Task: estimate the HSE06 result for the Al2As4In3Sb(010) surface in Imm2 (t_film = 6.4 Å).
Answer: calculated lowest direct bandgap 1.090 eV

Q: What does r2SCAN+rVV10 give for As3Fe2Ge8P5 in P1?
A: The energy at which optical absorption first reaches 10 per micrometre is 1.772 eV, the 589 nm reflectivity is 48.00 %, the refractive index at 589 nm is 5.289, the refractive index at 193 nm is 1.397 and the imaginary part of the refractive index at 193 nm is 3.014.

Q: What does LDA give for a neutral Ti-on-Mn antisite in TiMn2S6 in P-3m1 (36-atom cell, from the pure elements) (remark: doubtful: it includes the strain energy of another functional's geometry)?
A: The E_form is -2.22 eV.

Task: estimate the r2SCAN+SOC result for IrRuY4 in C2/c.
Answer: D(E) averaged from about 0.4 eV below to about 0.4 eV above EF 0.749 states/eV per atom

Task: estimate the EV93 result for vanadium substituting for Si (site 2 of 3) in orthorhombic BaSi2 (1-in-16 replacement).
Answer: net spin magnetic moment per cell 3 Bohr magnetons and maximum atom-resolved spin moment 2.259 Bohr magnetons

Q: What does HSE12s give for an isolated sheet of Bi5S3SbTe6?
A: The calculated widest band gap in the vicinity of the Fermi level is 1.081 eV and the calculated energy gap between occupied and unoccupied states is 1.081 eV.

Q: What does HSE06 give for S substituting for Se in Al2HgSeTe3 in P1 (1-in-5 replacement)?
A: The unit cell dimension a is 6.113 Å, the b lattice parameter is 6.148 Å, the lattice constant c is 7.176 Å, the mean dopant–neighbour distance over the 3 closest atoms is 2.425 Å and the relative change in volume per atom is -0.468 %.

Task: estimate the AM05 result for the Co3Ga2V(110) surface in P4/mmm (t_film = 5.7 Å).
Answer: magnetization M 0.17 μB per atom

Task: estimate the vdW-DF2 result for Mn substituting for Rh in Al4IrRh in P4/mmm (1-in-4 replacement).
Answer: D(E) averaged from about 0.4 eV below to about 0.4 eV above EF 0.349 states/eV per atom, spin polarisation in the vicinity of the Fermi level -3.01 %, net spin magnetic moment per cell 1.444 Bohr magnetons and maximum atom-resolved spin moment 1.625 Bohr magnetons

Q: What does r2SCAN give for Ti substituting for Al in AlBiMg2O6 in R3 (1-in-4 replacement)?
A: The unit cell dimension a is 5.189 Å, the lattice constant c is 13.90 Å, the mean dopant–neighbour distance over the 6 closest atoms is 1.979 Å and the relative change in volume per atom is 2.050 %.

Task: estimate the HSE06 result for the (010) surface of Ni5Ge in Cmmm (15.5 Å film) (remark: doubtful: the cells may be in different spin or electronic states, so their differences needn't come from the stated change).
Answer: D(E) averaged from about 0.2 eV below to about 0.2 eV above EF 0.300 states/eV per atom, spin polarisation in the vicinity of the Fermi level -13.82 % and maximum atom-resolved spin moment 0.884 Bohr magnetons

Q: What does PBEsol give for the Co3FeNi2(11-20) surface in P3m1 (t_film = 4.9 Å)?
A: The surface energy σ is 2.79 J/m².

Q: What does PBEsol give for the Cs2SbTl(100) surface in Imm2 (t_film = 9.2 Å)?
A: The surface energy σ is 0.24 J/m².

Task: estimate the HSE06 result for Cd substituting for Ca in Al4CaNi2Sc in Amm2 (1-in-4 replacement).
Answer: D(E) averaged from about 0.4 eV below to about 0.4 eV above EF 0.363 states/eV per atom

Task: estimate the EAM (force field) result for the Fe2Ni2PdPt(110) surface in P4/mmm (t_film = 5.6 Å).
Answer: surface energy σ 2.02 J/m²

Task: estimate the PET-OMAD-S (machine-learned potential) result for Li substituting for Ga in Al3Ba3Ga2 in P6_3/mmc (1-in-8 replacement).
Answer: substitution energy E_sub 1.18 eV

Task: estimate the r2SCAN+rVV10 result for a neutral Se monovacancy (site 7 of 7) in Sb4Se7Sn in P2_1/m (supercell size: 48 atoms).
Answer: average outward breathing displacement of the defect's nearest neighbours -0.198 Å and maximum atomic displacement in the host lattice 0.820 Å

Q: What does PBEsol give for the Ge2MnSc2(100) surface in P4/mbm (t_film = 9.8 Å) (remark: not the ground state)?
A: The calculated VBM–CBM gap is 0.00 eV.

Q: What does PET-OMat-S (machine-learned potential) give for HfTe3Ti2 in P-62c?
A: The shear modulus (VRH average) is 60.82 GPa, the modulus of elasticity (Hill average) is 149.4 GPa, the highest Γ-point phonon frequency of the simulation cell is 243.9 cm-1, the excess enthalpy over a mechanical mixture of P-6m2 TiTe and P-6m2 HfTe is 10.69 meV/atom, the Poisson's ratio from the Hill-averaged bulk and shear moduli is 0.228 and the longitudinal sound speed in the polycrystalline material is 4.599 km/s.

Task: estimate the r2SCAN+rVV10 result for In substituting for vanadium in Br6Cs2V in Fm-3m (1-in-4 replacement).
Answer: net spin magnetic moment per cell 2 Bohr magnetons and maximum atom-resolved spin moment 0.884 Bohr magnetons

Task: estimate the HSE06 result for Ta substituting for Sc in rock-salt ScSe in Fm-3m (1-in-16 replacement) (remark: doubtful).
Answer: substitution energy E_sub 3.11 eV

Task: estimate the LDA result for Zn substituting for Ga (site 2 of 3) in As5Ga3In3P in Cm (1-in-9 replacement) (remark: doubtful: it includes the strain energy of another functional's geometry).
Answer: substitution energy E_sub 0.59 eV

Q: What does HSEsol give for the (100) surface of Pb2HfRuO6 in I4/m (8.5 Å film)?
A: The VBM depth below vacuum is 5.70 eV.

Q: What does PBEsol give for neutral antisite Mg on the Ru sublattice in Mg3Ru2Y4 in P2/m (supercell size: 36 atoms)?
A: The D(E) averaged from about 0.4 eV below to about 0.4 eV above EF is 0.843 states/eV per atom.